Simulation summary

With PBE0-D3(BJ), we obtain for gaseous InCl2(NHiPr) a dipole moment of 3.66 D, a HOMO energy of -7.29 eV, a calculated HOMO-LUMO gap of 5.32 eV, a zero-point energy of 294.7 kJ/mol, a standard entropy at 298 K of 438 J/(mol K) and a harmonic wavenumber of the strongest infrared band of 373 cm-1.
With DFT (PBEsol), we obtain for in-plane diffusion of the Al self-interstitial at the Σ5 (310)[001] symmetric tilt GB of CsCl-type RuAl (remark: not checked against measurements; the defect's lowest form includes an antisite, and might come apart) a segregation energy from the same defect in bulk RuAl (negative if bound) of -4.52 eV.